When a substitutional zirconium impurity at the gold site (ZrAu) in L12 AuCu3 (1 in 8) is calculated with PET-OMat-S (machine-learned potential), the substitutional energy is 0.3 eV. We ran r2SCAN+D3(BJ) on a substitutional vanadium impurity at the niobium site in hexagonal Ta2NbMoSe8 (P-6m2) (1 in 4) (remark: doubtful) and found that its substitutional energy is 0.0 eV. We ran HSE on a substitutional selenium impurity at the polonium site (SePo) in tetragonal Cd2SPo (I-42d) (1 in 8) (remark: doubtful: it includes the strain energy of another functional's geometry) and found that its substitutional energy is -0.7 eV. When a substitutional silicon impurity at the indium site (SiIn) in h-YInO3 (1 in 6) is calculated with HSE (remark: doubtful: the cell isn't fully relaxed), the substitutional energy is -1.5 eV. We ran HSE on a substitutional germanium impurity at the aluminum site (GeAl) in L12 TiAl3 (1 in 24) (remark: doubtful) and found that its substitutional energy is 0.6 eV. When a substitutional silicon impurity at the germanium site (SiGe) in tetragonal La3In4Ge (I4/mcm) (1 in 4) is calculated with HSE, the substitutional energy is 0.5 eV. We ran r²SCAN on a substitutional beryllium impurity at the magnesium site (BeMg) (next to 3 Se and 1 Te) in trigonal Mg2Cd4Se5Te (P3m1) (1 in 8) and found that its substitutional energy is 1.8 eV. When Hg substituting for Zn in Sr4Zn2AlSi5 (P-6m2) (1 in 6) is calculated with HSE (remark: doubtful: the cells may differ in a second way, such as a distortion that only some of them made, so their differences needn't come from the stated change), the substitutional energy is 0.1 eV.